Relaxed structures from a DFT study of the reaction O-H* + Ge2H6 → O-GeH3* + GeH4 (first ligand exchange; GeH3 = germyl) on hydroxylated monoclinic HfO2(-111), with 2.3 terminal OH and 2.3 bridging OH per nm²

They can include metastable forms, forms that only their symmetry keeps from distorting, and reference structures, such as a clean host or a free molecule. Many lattices were held, and may come from another functional. Learned potentials proposed many of the starting structures, and made any amorphous part.

A slab (2 Ge, 18 H, 36 Hf and 78 O atoms), relaxed in r2SCAN+rVV10 with the first 45 atoms held:
134
Lattice="11.8704 0 0 -4.9449 11.0328 0 0 0 27.5" pbc="T T F"
H 5.751 0.775 6.004
H 0.148 4.439 6
H 6.411 8.122 6.001
O 6.536 0.742 6.556
O 0.933 4.409 6.553
O 7.196 8.091 6.554
H 7.313 2.317 6.789
H 1.708 5.995 6.787
H -3.897 9.674 6.787
O 7.827 3.063 7.194
O 2.221 6.74 7.193
O -3.384 10.418 7.194
O 10.59 0.437 7.717
O 4.985 4.115 7.717
O -0.62 7.793 7.717
O 4.18 0.523 7.891
O -1.425 4.201 7.891
O 4.84 7.878 7.891
O 1.743 1.992 8.309
Hf 9.5 2.307 8.263
O 8.008 5.67 8.308
Hf 3.895 5.984 8.263
O 2.403 9.348 8.307
Hf -1.71 9.662 8.263
Hf 6.26 0.164 8.485
O 8.253 0.694 8.528
Hf 3.756 2.563 8.468
Hf 0.655 3.841 8.484
O 2.648 4.372 8.528
Hf -1.849 6.241 8.467
Hf 6.92 7.519 8.484
O -2.957 8.05 8.527
Hf 4.416 9.918 8.467
Hf 0.508 0.409 8.787
Hf 6.774 4.087 8.787
Hf 1.168 7.764 8.787
O 5.817 2.116 9.188
O 0.213 5.793 9.187
O 6.478 9.47 9.187
O -0.556 2.245 9.378
O 5.71 5.923 9.378
O 0.104 9.6 9.378
O 8.502 3.201 9.728
O 2.897 6.879 9.728
O -2.708 10.556 9.728
O 3.7 2.765 10.434
O -1.906 6.447 10.434
O 4.36 10.124 10.437
O 6.614 0.15 10.785
O 1.005 3.827 10.78
O 7.271 7.508 10.785
O 0.207 0.298 10.938
O 6.473 3.976 10.937
O 0.866 7.655 10.936
Hf 5.493 1.978 11.293
Hf -0.115 5.657 11.293
Hf 6.147 9.338 11.3
Hf -0.27 2.279 11.54
Hf 5.996 5.958 11.541
Hf 0.392 9.635 11.542
O 4.225 0.413 11.614
O -1.383 4.092 11.61
O 4.884 7.768 11.614
O 9.624 1.684 11.68
O 4.018 5.362 11.672
O -1.587 9.039 11.676
Hf 8.509 3.496 11.751
Hf 2.904 7.174 11.752
Hf -2.698 10.849 11.751
Hf 8.365 0.114 11.994
Hf 2.754 3.798 11.979
Hf -2.853 7.473 11.983
O 1.77 1.797 12.347
O 8.031 5.476 12.35
O 2.424 9.153 12.354
O 7.238 1.948 12.507
O 1.629 5.626 12.499
O -3.973 9.305 12.509
O 4.55 3.012 12.837
O -1.058 6.687 12.841
O 5.205 10.356 12.854
O -0.271 2.549 13.568
O 5.985 6.217 13.572
O 0.375 9.892 13.576
O 8.796 3.536 13.916
O 3.187 7.197 13.91
O -2.406 10.887 13.919
O 2.424 3.662 14.073
O -3.183 7.336 14.081
O 3.083 11.011 14.092
Hf 1.471 1.689 14.493
Hf 7.729 5.367 14.507
Hf 2.12 9.037 14.505
O 5.593 1.397 14.737
O -0.014 5.073 14.733
Hf 7.587 1.932 14.795
Hf 4.493 3.22 14.801
Hf 1.98 5.606 14.792
Hf -1.116 6.891 14.805
O 6.251 8.754 14.755
Hf -3.625 9.287 14.791
Hf 5.144 10.569 14.838
O 0.245 0.101 14.974
Hf -1.266 3.474 15.025
O 6.506 3.775 15.001
Hf 4.997 7.149 15.031
O 0.897 7.448 15.003
Hf -0.602 10.83 15.036
O 9.66 1.584 15.383
O 4.05 5.251 15.398
O -1.555 8.925 15.398
O 3.267 1.682 15.553
O -2.344 5.343 15.569
O 3.906 8.995 15.558
O 0.409 2.705 16.098
O 6.674 6.394 16.092
O 1.073 10.072 16.094
H 0.927 3.466 16.488
H 7.194 7.149 16.488
H 1.594 10.824 16.491
O 7.311 1.329 16.722
O 1.692 4.991 16.717
O 7.972 8.665 16.728
H 5.631 10.343 17.08
H -3.072 8.589 17.217
H 2.155 0.135 17.343
H 8.101 1.289 17.27
H 2.482 4.948 17.264
Ge 10.911 0.057 18.381
H 10.017 1.296 18.435
Ge 1.376 0.584 18.572
H 1.587 2.078 18.786
H 5.522 10.125 19.481
H -3.019 10.857 19.78

A slab (2 Ge, 18 H, 36 Hf and 78 O atoms), relaxed in r2SCAN+rVV10 with the first 45 atoms held:
134
Lattice="11.8704 0 0 -4.9449 11.0328 0 0 0 27.5" pbc="T T F"
H 5.751 0.775 6.004
H 0.148 4.439 6
H 6.411 8.122 6.001
O 6.536 0.742 6.556
O 0.933 4.409 6.553
O 7.196 8.091 6.554
H 7.313 2.317 6.789
H 1.708 5.995 6.787
H -3.897 9.674 6.787
O 7.827 3.063 7.194
O 2.221 6.74 7.193
O -3.384 10.418 7.194
O 10.59 0.437 7.717
O 4.985 4.115 7.717
O -0.62 7.793 7.717
O 4.18 0.523 7.891
O -1.425 4.201 7.891
O 4.84 7.878 7.891
O 1.743 1.992 8.309
Hf 9.5 2.307 8.263
O 8.008 5.67 8.308
Hf 3.895 5.984 8.263
O 2.403 9.348 8.307
Hf -1.71 9.662 8.263
Hf 6.26 0.164 8.485
O 8.253 0.694 8.528
Hf 3.756 2.563 8.468
Hf 0.655 3.841 8.484
O 2.648 4.372 8.528
Hf -1.849 6.241 8.467
Hf 6.92 7.519 8.484
O -2.957 8.05 8.527
Hf 4.416 9.918 8.467
Hf 0.508 0.409 8.787
Hf 6.774 4.087 8.787
Hf 1.168 7.764 8.787
O 5.817 2.116 9.188
O 0.213 5.793 9.187
O 6.478 9.47 9.187
O -0.556 2.245 9.378
O 5.71 5.923 9.378
O 0.104 9.6 9.378
O 8.502 3.201 9.728
O 2.897 6.879 9.728
O -2.708 10.556 9.728
O 3.699 2.762 10.433
O -1.91 6.441 10.433
O 4.366 10.125 10.438
O 6.609 0.148 10.797
O 1.004 3.829 10.776
O 7.273 7.516 10.792
O 0.208 0.293 10.941
O 6.469 3.974 10.935
O 0.861 7.657 10.943
Hf 5.495 1.978 11.293
Hf -0.113 5.654 11.289
Hf 6.144 9.339 11.292
Hf -0.27 2.279 11.537
Hf 5.993 5.956 11.539
O 4.224 0.413 11.616
O -1.384 4.086 11.607
O 4.885 7.768 11.609
Hf 0.384 9.637 11.593
O 9.628 1.672 11.683
Hf 8.51 3.482 11.75
O 4.021 5.367 11.674
Hf 2.899 7.179 11.748
O -1.602 9.037 11.682
Hf -2.684 10.863 11.748
Hf 8.356 0.111 11.995
Hf 2.755 3.804 11.97
Hf -2.849 7.459 11.978
O 1.768 1.805 12.338
O 8.028 5.46 12.342
O 2.434 9.159 12.343
O 7.234 1.947 12.507
O 1.625 5.634 12.49
O -3.973 9.317 12.536
O 4.551 3.011 12.833
O -1.073 6.672 12.836
O 5.211 10.324 12.864
O -0.282 2.549 13.564
O 5.996 6.237 13.574
O 0.352 9.849 13.619
O 8.801 3.518 13.92
O 3.189 7.191 13.905
O -2.39 10.911 13.935
O 2.422 3.689 14.051
O -3.224 7.313 14.074
O 3.093 11.02 14.085
Hf 1.469 1.711 14.484
Hf 7.74 5.343 14.486
Hf 2.094 9.036 14.491
O -0.018 5.059 14.732
Hf -3.587 9.313 14.687
O 5.584 1.405 14.792
Hf 7.583 1.92 14.818
Hf 4.491 3.238 14.793
Hf 1.973 5.608 14.795
Hf -1.123 6.879 14.8
Hf 5.145 10.564 14.831
O 6.308 8.75 14.885
O 0.246 0.106 14.963
Hf -1.263 3.466 15.033
O 6.507 3.776 14.978
Hf 4.986 7.15 15.024
O 0.888 7.43 15.012
Hf -0.624 10.885 15.198
O -1.634 8.854 15.341
O 9.674 1.562 15.408
O 4.055 5.27 15.408
O 3.239 1.752 15.521
O 3.926 8.99 15.533
O -2.356 5.336 15.574
O 0.414 2.714 16.089
O 6.658 6.328 16.116
O 1.181 10.052 16.057
H 0.939 3.473 16.48
H 7.186 6.95 16.632
H 1.653 10.764 16.551
O 1.698 4.968 16.711
O 7.339 1.382 16.755
O -3.784 9.268 16.913
H 5.608 10.114 17.219
H 8.134 1.368 17.296
H 2.488 4.913 17.258
H -2.899 9.222 17.358
H 0.492 0.772 17.755
Ge 6.973 10.369 17.884
Ge -1.108 10.789 17.982
H -1.678 9.374 18.424
H 2.779 0.642 18.706
H 0.086 10.871 18.959
H 6.969 9.767 19.28

A slab (2 Ge, 18 H, 36 Hf and 78 O atoms), relaxed in r2SCAN+rVV10 with the first 45 atoms held:
134
Lattice="11.8704 0 0 -4.9449 11.0328 0 0 0 27.5" pbc="T T F"
H 5.751 0.775 6.004
H 0.148 4.439 6
H 6.411 8.122 6.001
O 6.536 0.742 6.556
O 0.933 4.409 6.553
O 7.196 8.091 6.554
H 7.313 2.317 6.789
H 1.708 5.995 6.787
H -3.897 9.674 6.787
O 7.827 3.063 7.194
O 2.221 6.74 7.193
O -3.384 10.418 7.194
O 10.59 0.437 7.717
O 4.985 4.115 7.717
O -0.62 7.793 7.717
O 4.18 0.523 7.891
O -1.425 4.201 7.891
O 4.84 7.878 7.891
O 1.743 1.992 8.309
Hf 9.5 2.307 8.263
O 8.008 5.67 8.308
Hf 3.895 5.984 8.263
O 2.403 9.348 8.307
Hf -1.71 9.662 8.263
Hf 6.26 0.164 8.485
O 8.253 0.694 8.528
Hf 3.756 2.563 8.468
Hf 0.655 3.841 8.484
O 2.648 4.372 8.528
Hf -1.849 6.241 8.467
Hf 6.92 7.519 8.484
O -2.957 8.05 8.527
Hf 4.416 9.918 8.467
Hf 0.508 0.409 8.787
Hf 6.774 4.087 8.787
Hf 1.168 7.764 8.787
O 5.817 2.116 9.188
O 0.213 5.793 9.187
O 6.478 9.47 9.187
O -0.556 2.245 9.378
O 5.71 5.923 9.378
O 0.104 9.6 9.378
O 8.502 3.201 9.728
O 2.897 6.879 9.728
O -2.708 10.556 9.728
O 3.7 2.763 10.432
O -1.909 6.441 10.433
O 4.367 10.127 10.438
O 6.61 0.148 10.797
O 1.005 3.83 10.775
O 7.274 7.517 10.791
O 0.208 0.294 10.942
O 6.469 3.974 10.934
O 0.861 7.657 10.944
Hf 5.495 1.978 11.294
Hf -0.111 5.654 11.288
Hf 6.144 9.339 11.292
Hf -0.269 2.28 11.536
Hf 5.994 5.957 11.539
O 4.225 0.413 11.614
O -1.385 4.087 11.602
O 4.885 7.768 11.604
Hf 0.384 9.637 11.596
O 9.629 1.672 11.685
Hf 8.511 3.482 11.749
O 4.023 5.366 11.676
Hf 2.9 7.18 11.749
O -1.603 9.037 11.684
Hf -2.683 10.864 11.748
Hf 8.357 0.111 11.995
Hf 2.757 3.804 11.971
Hf -2.848 7.458 11.976
O 1.769 1.806 12.337
O 8.028 5.46 12.341
O 2.434 9.16 12.343
O 7.234 1.948 12.506
O 1.627 5.634 12.49
O -3.974 9.317 12.535
O 4.549 3.008 12.834
O -1.072 6.67 12.836
O 5.209 10.317 12.866
O -0.278 2.558 13.561
O 6 6.248 13.574
O 0.35 9.847 13.623
O 8.802 3.521 13.917
O 3.193 7.192 13.904
O -2.387 10.911 13.934
O 2.424 3.687 14.053
O -3.22 7.315 14.072
O 3.095 11.023 14.085
Hf 1.472 1.713 14.481
Hf 7.741 5.344 14.484
Hf 2.095 9.039 14.492
O -0.016 5.063 14.732
Hf -3.59 9.316 14.678
O 5.582 1.406 14.795
Hf 7.582 1.923 14.815
Hf 4.49 3.234 14.797
Hf 1.976 5.611 14.794
Hf -1.12 6.88 14.8
Hf 5.145 10.567 14.835
O 0.243 0.113 14.943
O 6.314 8.754 14.904
Hf -1.262 3.468 15.03
O 6.505 3.777 14.972
Hf 4.987 7.151 15.027
O 0.891 7.433 15.011
Hf -0.625 10.881 15.209
O 9.677 1.566 15.403
O 4.058 5.271 15.405
O -1.636 8.855 15.351
O 3.235 1.746 15.532
O 3.928 8.991 15.534
O -2.355 5.338 15.572
O 0.417 2.72 16.086
O 6.659 6.322 16.116
O 1.197 10.069 16.055
H 0.943 3.478 16.479
H 1.678 10.788 16.532
O 1.702 4.972 16.71
H 7.185 6.928 16.652
O 7.347 1.386 16.752
O -3.753 9.333 16.911
H -2.834 9.38 17.244
H 5.659 10.16 17.24
H 8.139 1.375 17.297
H 2.488 4.928 17.263
H 0.498 0.874 17.703
Ge 7.029 10.463 17.886
Ge -0.985 10.826 18.016
H 2.584 0.018 18.741
H 4.803 0.871 18.732
H -0.533 9.522 18.727
H 7.045 9.89 19.293

A slab (2 Ge, 18 H, 36 Hf and 78 O atoms), relaxed in r2SCAN+rVV10 with the first 45 atoms held:
134
Lattice="11.8704 0 0 -4.9449 11.0328 0 0 0 27.5" pbc="T T F"
H 5.751 0.775 6.004
H 0.148 4.439 6
H 6.411 8.122 6.001
O 6.536 0.742 6.556
O 0.933 4.409 6.553
O 7.196 8.091 6.554
H 7.313 2.317 6.789
H 1.708 5.995 6.787
H -3.897 9.674 6.787
O 7.827 3.063 7.194
O 2.221 6.74 7.193
O -3.384 10.418 7.194
O 10.59 0.437 7.717
O 4.985 4.115 7.717
O -0.62 7.793 7.717
O 4.18 0.523 7.891
O -1.425 4.201 7.891
O 4.84 7.878 7.891
O 1.743 1.992 8.309
Hf 9.5 2.307 8.263
O 8.008 5.67 8.308
Hf 3.895 5.984 8.263
O 2.403 9.348 8.307
Hf -1.71 9.662 8.263
Hf 6.26 0.164 8.485
O 8.253 0.694 8.528
Hf 3.756 2.563 8.468
Hf 0.655 3.841 8.484
O 2.648 4.372 8.528
Hf -1.849 6.241 8.467
Hf 6.92 7.519 8.484
O -2.957 8.05 8.527
Hf 4.416 9.918 8.467
Hf 0.508 0.409 8.787
Hf 6.774 4.087 8.787
Hf 1.168 7.764 8.787
O 5.817 2.116 9.188
O 0.213 5.793 9.187
O 6.478 9.47 9.187
O -0.556 2.245 9.378
O 5.71 5.923 9.378
O 0.104 9.6 9.378
O 8.502 3.201 9.728
O 2.897 6.879 9.728
O -2.708 10.556 9.728
O 3.702 2.767 10.434
O -1.907 6.454 10.435
O 4.36 10.121 10.435
O 6.613 0.15 10.785
O 1.006 3.828 10.778
O 7.273 7.507 10.788
O 0.207 0.298 10.938
O 6.474 3.975 10.937
O 0.864 7.656 10.938
Hf 5.494 1.977 11.292
Hf -0.117 5.658 11.291
Hf 6.15 9.337 11.299
Hf -0.269 2.28 11.538
Hf 5.997 5.956 11.541
O 4.224 0.414 11.607
O -1.384 4.091 11.6
O 4.887 7.766 11.619
Hf 0.39 9.638 11.555
O 9.625 1.681 11.68
Hf 8.512 3.492 11.749
O 4.02 5.361 11.671
Hf 2.904 7.173 11.748
O -1.586 9.039 11.687
Hf -2.696 10.852 11.751
Hf 8.363 0.112 11.991
Hf 2.755 3.799 11.976
Hf -2.853 7.474 11.992
O 1.77 1.799 12.344
O 2.425 9.151 12.35
O 8.037 5.473 12.35
O 7.235 1.946 12.511
O 1.628 5.629 12.494
O -3.969 9.31 12.509
O 4.553 3.006 12.841
O -1.069 6.676 12.843
O 5.202 10.347 12.848
O -0.271 2.564 13.563
O 5.991 6.201 13.576
O 0.384 9.917 13.586
O 8.799 3.529 13.913
O 3.195 7.193 13.904
O -2.395 10.901 13.931
O 2.43 3.672 14.067
O -3.203 7.327 14.101
O 3.089 11.012 14.089
Hf 1.47 1.701 14.491
Hf 7.742 5.352 14.496
Hf 2.118 9.035 14.497
O -0.007 5.068 14.741
O 5.592 1.399 14.781
Hf 7.59 1.928 14.794
Hf 4.495 3.225 14.802
Hf 1.982 5.606 14.794
Hf -1.116 6.884 14.808
O 6.261 8.745 14.756
Hf -3.598 9.304 14.788
Hf 5.146 10.563 14.829
O 0.236 0.115 14.932
Hf -1.26 3.471 15.032
O 6.511 3.773 15.009
Hf 4.995 7.154 15.014
O 0.902 7.443 14.993
Hf -0.605 10.831 15.083
O -1.537 8.89 15.323
O 9.666 1.578 15.387
O 4.059 5.256 15.405
O 3.254 1.704 15.558
O -2.346 5.33 15.574
O 3.908 8.989 15.55
O 0.415 2.709 16.095
O 6.678 6.387 16.112
O 1.112 10.055 16.093
H 0.936 3.464 16.489
H 7.21 7.074 16.55
H 1.638 10.801 16.488
O 7.358 1.323 16.731
O 1.705 4.99 16.719
O -3.834 9.119 16.784
H 5.604 10.314 17.111
H 8.186 1.275 17.22
H 2.504 4.948 17.254
H -1.43 10.616 17.279
Ge 6.952 10.007 17.837
H 5.209 1.291 17.962
H 0.634 0.312 18.238
Ge 3.991 0.508 18.423
H 2.83 1.421 18.776
H 6.595 9.119 19.03
H -0.609 10.606 19.576

A slab (2 Ge, 18 H, 36 Hf and 78 O atoms), relaxed in r2SCAN+rVV10 with the first 45 atoms held:
134
Lattice="11.8704 0 0 -4.9449 11.0328 0 0 0 27.5" pbc="T T F"
H 5.751 0.775 6.004
H 0.148 4.439 6
H 6.411 8.122 6.001
O 6.536 0.742 6.556
O 0.933 4.409 6.553
O 7.196 8.091 6.554
H 7.313 2.317 6.789
H 1.708 5.995 6.787
H -3.897 9.674 6.787
O 7.827 3.063 7.194
O 2.221 6.74 7.193
O -3.384 10.418 7.194
O 10.59 0.437 7.717
O 4.985 4.115 7.717
O -0.62 7.793 7.717
O 4.18 0.523 7.891
O -1.425 4.201 7.891
O 4.84 7.878 7.891
O 1.743 1.992 8.309
Hf 9.5 2.307 8.263
O 8.008 5.67 8.308
Hf 3.895 5.984 8.263
O 2.403 9.348 8.307
Hf -1.71 9.662 8.263
Hf 6.26 0.164 8.485
O 8.253 0.694 8.528
Hf 3.756 2.563 8.468
Hf 0.655 3.841 8.484
O 2.648 4.372 8.528
Hf -1.849 6.241 8.467
Hf 6.92 7.519 8.484
O -2.957 8.05 8.527
Hf 4.416 9.918 8.467
Hf 0.508 0.409 8.787
Hf 6.774 4.087 8.787
Hf 1.168 7.764 8.787
O 5.817 2.115 9.188
O 0.213 5.793 9.187
O 6.478 9.47 9.187
O -0.555 2.245 9.378
O 5.71 5.923 9.378
O 0.105 9.6 9.378
O 8.502 3.201 9.728
O 2.897 6.879 9.728
O -2.708 10.556 9.728
O 3.7 2.768 10.436
O -1.906 6.444 10.435
O 4.36 10.122 10.434
O 6.611 0.151 10.783
O 1.005 3.83 10.787
O 7.272 7.505 10.785
O 0.206 0.3 10.939
O 6.471 3.975 10.937
O 0.866 7.652 10.938
Hf 5.491 1.979 11.293
Hf -0.117 5.658 11.297
Hf 6.152 9.334 11.293
Hf 5.995 5.957 11.54
Hf 0.391 9.633 11.541
O 4.225 0.414 11.614
Hf -0.271 2.281 11.551
O -1.382 4.09 11.616
O 4.884 7.768 11.614
O 9.624 1.682 11.678
O 4.016 5.361 11.674
O -1.586 9.039 11.678
Hf 8.512 3.493 11.753
Hf 2.905 7.172 11.752
Hf -2.7 10.852 11.75
Hf 8.359 0.116 11.983
Hf 2.752 3.796 11.985
Hf -2.847 7.472 11.987
O 1.767 1.8 12.348
O 2.429 9.151 12.349
O 8.029 5.472 12.351
O 7.237 1.949 12.505
O 1.628 5.626 12.511
O -3.974 9.307 12.502
O 4.548 3.009 12.843
O -1.058 6.679 12.847
O 5.207 10.361 12.839
O -0.282 2.54 13.585
O 5.977 6.21 13.572
O 0.386 9.899 13.57
O 8.801 3.524 13.926
O 3.197 7.204 13.917
O -2.412 10.887 13.913
O 2.425 3.66 14.082
O -3.185 7.341 14.077
O 3.082 11.009 14.079
Hf 1.465 1.684 14.501
Hf 7.722 5.362 14.496
Hf 2.128 9.042 14.502
O 5.596 1.398 14.738
O 6.252 8.745 14.736
Hf 7.591 1.928 14.793
Hf 4.491 3.212 14.807
O -0.021 5.074 14.776
Hf 1.978 5.607 14.796
Hf -1.12 6.9 14.824
Hf -3.623 9.287 14.79
Hf 5.151 10.563 14.803
O 0.239 0.091 14.997
O 6.504 3.772 15.004
Hf 5 7.148 15.034
O 0.904 7.454 14.974
Hf -0.603 10.831 15.027
Hf -1.269 3.469 15.067
O 9.661 1.552 15.386
O 4.047 5.249 15.407
O -1.555 8.941 15.389
O -2.367 5.355 15.548
O 3.266 1.662 15.565
O 3.92 9.015 15.572
O 0.451 2.701 16.083
O 6.678 6.394 16.093
O 1.072 10.07 16.094
H 0.958 3.454 16.49
H 7.199 7.152 16.482
H 1.591 10.822 16.491
O 7.315 1.339 16.728
O 1.699 5.026 16.742
O 7.97 8.675 16.719
H -0.497 6.918 17.088
H 8.124 1.275 17.246
H 2.512 4.976 17.254
H -3.104 8.642 17.258
H 10.201 3.395 17.384
H 8.163 4.663 18.026
Ge 9.617 4.414 18.392
Ge -0.95 6.429 18.467
H -1.828 7.545 19.041
H 0.303 6.286 19.316
H 9.709 3.687 19.736

A slab (2 Ge, 18 H, 36 Hf and 78 O atoms), relaxed in r2SCAN+rVV10 with the first 45 atoms held:
134
Lattice="11.8704 0 0 -4.9449 11.0328 0 0 0 27.5" pbc="T T F"
H 5.751 0.775 6.004
H 0.148 4.439 6
H 6.411 8.122 6.001
O 6.536 0.742 6.556
O 0.933 4.409 6.553
O 7.196 8.091 6.554
H 7.313 2.317 6.789
H 1.708 5.995 6.787
H -3.897 9.674 6.787
O 7.827 3.063 7.194
O 2.221 6.74 7.193
O -3.384 10.418 7.194
O 10.59 0.437 7.717
O 4.985 4.115 7.717
O -0.62 7.793 7.717
O 4.18 0.523 7.891
O -1.425 4.201 7.891
O 4.84 7.878 7.891
O 1.743 1.992 8.309
Hf 9.5 2.307 8.263
O 8.008 5.67 8.308
Hf 3.895 5.984 8.263
O 2.403 9.348 8.307
Hf -1.71 9.662 8.263
Hf 6.26 0.164 8.485
O 8.253 0.694 8.528
Hf 3.756 2.563 8.468
Hf 0.655 3.841 8.484
O 2.648 4.372 8.528
Hf -1.849 6.241 8.467
Hf 6.92 7.519 8.484
O -2.957 8.05 8.527
Hf 4.416 9.918 8.467
Hf 0.508 0.409 8.787
Hf 6.774 4.087 8.787
Hf 1.168 7.764 8.787
O 5.817 2.115 9.188
O 0.213 5.793 9.187
O 6.478 9.47 9.187
O -0.555 2.245 9.378
O 5.71 5.923 9.378
O 0.105 9.6 9.378
O 8.502 3.201 9.728
O 2.897 6.879 9.728
O -2.708 10.556 9.728
O 3.699 2.767 10.434
O -1.905 6.445 10.435
O 4.36 10.122 10.436
O 6.612 0.149 10.785
O 1.006 3.828 10.783
O 7.27 7.508 10.786
O 0.206 0.297 10.939
O 6.471 3.977 10.938
O 0.866 7.653 10.937
Hf 5.492 1.979 11.293
Hf -0.114 5.657 11.292
Hf 6.148 9.336 11.298
Hf -0.269 2.278 11.542
Hf 0.391 9.634 11.541
O 4.224 0.413 11.614
O -1.38 4.091 11.614
Hf 5.995 5.959 11.55
O 4.883 7.768 11.615
O 9.625 1.683 11.678
Hf 8.511 3.496 11.749
O 4.018 5.361 11.678
O -1.589 9.039 11.674
Hf 2.907 7.173 11.753
Hf -2.7 10.85 11.752
Hf 8.364 0.116 11.988
Hf 2.754 3.795 11.982
Hf -2.852 7.474 11.983
O 1.768 1.796 12.349
O 8.032 5.478 12.347
O 2.425 9.151 12.353
O 7.237 1.952 12.501
O 1.631 5.628 12.503
O -3.977 9.304 12.511
O 4.546 3.008 12.837
O -1.057 6.687 12.841
O 5.206 10.355 12.851
O -0.276 2.541 13.572
O 5.984 6.221 13.583
O 0.373 9.887 13.572
O 8.8 3.531 13.913
O 3.198 7.202 13.926
O -2.409 10.882 13.916
O 2.422 3.655 14.078
O -3.179 7.338 14.081
O 3.08 11.019 14.081
Hf 1.468 1.686 14.502
Hf 7.732 5.362 14.497
Hf 2.119 9.04 14.502
O 5.589 1.392 14.726
O -0.01 5.074 14.736
Hf 7.585 1.935 14.787
Hf 4.49 3.209 14.801
Hf 1.985 5.606 14.793
Hf -1.113 6.89 14.805
O 6.247 8.751 14.78
Hf -3.626 9.286 14.794
Hf 5.142 10.576 14.829
O 0.244 0.098 14.976
Hf -1.263 3.474 15.028
O 6.503 3.772 14.99
O 0.899 7.45 15.002
Hf -0.604 10.827 15.032
Hf 4.996 7.147 15.066
O 9.653 1.583 15.397
O 4.057 5.231 15.387
O -1.557 8.927 15.405
O 3.261 1.661 15.571
O -2.339 5.341 15.564
O 3.899 9.031 15.555
O 0.414 2.716 16.093
O 6.722 6.383 16.08
O 1.073 10.076 16.094
H 0.932 3.467 16.491
H 7.241 7.133 16.476
H 1.589 10.836 16.482
O 7.289 1.343 16.716
O 1.706 5.019 16.725
O -3.893 8.699 16.745
H 5.87 10.492 17.084
H -3.068 8.642 17.238
H 8.083 1.292 17.256
H 2.508 4.972 17.253
H 4.375 7.086 17.364
Ge 5.253 10.075 18.423
Ge 4.969 7.707 18.647
H 3.899 10.768 18.565
H 6.257 6.966 18.965
H 6.201 10.597 19.498
H 3.918 7.421 19.719

A slab (2 Ge, 18 H, 36 Hf and 78 O atoms), relaxed in r2SCAN+rVV10 with the first 45 atoms held:
134
Lattice="11.8704 0 0 -4.9449 11.0328 0 0 0 27.5" pbc="T T F"
H 5.751 0.775 6.004
H 0.148 4.439 6
H 6.411 8.122 6.001
O 6.536 0.742 6.556
O 0.933 4.409 6.553
O 7.196 8.091 6.554
H 7.313 2.317 6.789
H 1.708 5.995 6.787
H -3.897 9.674 6.787
O 7.827 3.063 7.194
O 2.221 6.74 7.193
O -3.384 10.418 7.194
O 10.59 0.437 7.717
O 4.985 4.115 7.717
O -0.62 7.793 7.717
O 4.18 0.523 7.891
O -1.425 4.201 7.891
O 4.84 7.878 7.891
O 1.743 1.992 8.309
Hf 9.5 2.307 8.263
O 8.008 5.67 8.308
Hf 3.895 5.984 8.263
O 2.403 9.348 8.307
Hf -1.71 9.662 8.263
Hf 6.26 0.164 8.485
O 8.253 0.694 8.528
Hf 3.756 2.563 8.468
Hf 0.655 3.841 8.484
O 2.648 4.372 8.528
Hf -1.849 6.241 8.467
Hf 6.92 7.519 8.484
O -2.957 8.05 8.527
Hf 4.416 9.918 8.467
Hf 0.508 0.409 8.787
Hf 6.774 4.087 8.787
Hf 1.168 7.764 8.787
O 5.817 2.115 9.188
O 0.213 5.793 9.187
O 6.478 9.47 9.187
O -0.555 2.245 9.378
O 5.71 5.923 9.378
O 0.105 9.6 9.378
O 8.502 3.201 9.728
O 2.897 6.879 9.728
O -2.708 10.556 9.728
O 3.71 2.786 10.426
O -1.911 6.454 10.434
O 4.372 10.133 10.444
O 6.623 0.144 10.798
O 1.005 3.842 10.768
O 7.282 7.528 10.805
O 0.2 0.289 10.947
O 6.471 3.979 10.939
O 0.863 7.662 10.944
Hf 5.499 1.976 11.287
Hf -0.113 5.657 11.278
Hf 6.153 9.339 11.3
O 4.22 0.415 11.549
Hf -0.271 2.287 11.531
O -1.39 4.085 11.582
Hf 5.996 5.969 11.55
O 4.881 7.769 11.573
Hf 0.376 9.645 11.588
O 9.632 1.661 11.711
O 4.034 5.373 11.707
O -1.602 9.038 11.691
Hf -2.69 10.871 11.735
Hf 8.51 3.481 11.753
Hf 2.903 7.186 11.758
Hf 8.357 0.1 12.006
Hf 2.758 3.81 11.96
Hf -2.851 7.469 12.007
O 1.765 1.827 12.303
O 8.023 5.462 12.347
O 2.411 9.156 12.368
O 7.23 1.942 12.512
O 1.63 5.641 12.492
O -3.971 9.321 12.576
O 4.541 2.983 12.826
O -1.079 6.643 12.828
O 5.194 10.252 12.898
O -0.26 2.593 13.55
O 6.027 6.342 13.59
O 0.361 9.943 13.616
O -2.336 10.963 13.832
O 8.811 3.517 13.912
O 3.217 7.218 13.921
O 2.438 3.689 14.045
O -3.221 7.319 14.109
O 3.086 11.027 14.098
Hf 1.495 1.732 14.45
Hf 7.757 5.353 14.483
Hf 2.08 9.064 14.504
Hf -3.52 9.39 14.734
O 0.239 0.149 14.799
O 5.562 1.389 14.827
Hf 7.558 1.917 14.803
Hf 4.5 3.225 14.785
O 0.019 5.044 14.756
Hf 2.006 5.619 14.786
Hf -1.102 6.837 14.783
O 6.506 3.775 14.936
Hf 5.174 10.595 14.855
Hf -1.254 3.459 15.032
O 0.914 7.434 14.997
Hf 5.01 7.168 15.086
O -1.508 8.8 15.168
O 6.411 8.802 15.212
Hf -0.718 10.833 15.19
O 9.673 1.57 15.402
O 4.085 5.271 15.376
O 3.928 9.025 15.515
O 3.244 1.765 15.566
O -2.344 5.308 15.579
O 0.428 2.682 16.091
O 6.675 6.244 16.131
O 1.051 10.056 16.137
O -2.606 10.426 16.436
H 0.953 3.434 16.479
H 1.57 10.808 16.524
O 1.754 4.992 16.716
H 7.184 6.828 16.702
H 1.906 0.156 16.839
O 7.346 1.345 16.75
H 8.176 1.308 17.235
H 2.571 4.922 17.218
H 5.485 10.835 17.267
H 4.352 7.002 17.356
H 2.599 8.621 18.079
H 7.089 9.232 18.258
Ge 3.993 8.103 18.383
Ge 5.683 9.807 18.398
H 4.025 7.366 19.725
H 5.597 10.612 19.694
